Simulation summary

According to RPBE on rescaled r²SCAN geometries, O bound to the Ti vacancy in TiN [Fm-3m, cubic] (O next to 3 Ti and 4 N) (remark: not checked against measurements) has a binding energy of interstitial O to the vacancy (positive if they attract, without zero-point energy) of 0.75 eV and a binding energy of interstitial O to the vacancy (positive if they attract, with zero-point energy from r2SCAN) of 0.77 eV.